First-principles data

| crystal | system | method | remark | ΔE_seg,FS of an interstitial solute from bulk W, no solute repositioning after cleavage (negative if bound) [eV] |
|---|---|---|---|---|
| B at the W Σ3 (112) symmetric tilt GB with [1-10] tilt axis (bcc) | one solute atom per 0.74 nm² | DFT-r2SCAN | not checked against measurements | -2.43 |